- slab model of the tetragonal Hf$_{0.5}$Zr$_{0.5}$O$_{2}$ (110) surface (P42/nmc, free-standing, 2 cation layers), orientation referred to a 3.6 Å × 3.6 Å × 5.2 Å cell, cation planes alternately Hf and Zr, 2 surface O per 26 Å² on each face replaced with 2 F apiece: r²SCAN+rVV10 (remark: not checked against measurements; the film left that phase as it relaxed, and what it became depends on the search) slab excess energy over the bulk crystal and isolated HF and H$_{2}$O at 0 K, divided by the combined area of both faces -1.506 J m⁻², E$_{rel}$ w.r.t. bulk monoclinic P21/c, HF(g) and H$_{2}$O(g) at 0 K -1137.6 meV per cation, magnitude of the vacuum-level step across the film 0.00 eV
- 3C-SiC [F-43m], Ca on Si's site, charge +1, 3 unpaired electrons, no free-carrier scattering: PBEsol (partly with r²SCAN force constants) + T-matrix and Boltzmann transport (remark: the same calculation in r2SCAN missed its lab check on dopants that give free carriers; the defect's scattering is probably a little low; leaves out scattering by the defect's spin or reorientation; may not be converged in the phonon mesh; rough, as it's largely extrapolated to long waves; from a small supercell, whose images affect the defect strongly) κ$_{ph}$ (T = 300 K, n$_{def}$ = 1 × 10²¹ cm⁻³) 55.3 W/m-K